r²SCAN with HSE06 band edges gives a P atom occupying a Ta lattice site ($\mathrm{P_{Ta}}$) in Ta$_3$N$_5$ (space group Cmcm) (at (0, 0.13, 0.56), Wyckoff 8f) a (+4/+3) transition level above the valence band of 0.89 eV and a (+4/+3) transition level below the conduction band of 1.35 eV.

HSE06 gives a C-site vacancy ($\mathrm{V_{C}}$) in LiCa$_2$C$_3$H (space group P4/mbm) (Wyckoff 2d, x = 0, y = 0.5, z = 0) a (+2/+1) double donor level above the valence band of 1.00 eV, a (+2/+1) double donor level below the conduction band of 0.99 eV, a (+1/0) donor level above the valence band of 1.19 eV, a donor ionization energy (+1/0) of 0.80 eV, an acceptor ionization energy (0/-1) of 1.62 eV and a (0/-1) acceptor level below the conduction band of 0.38 eV.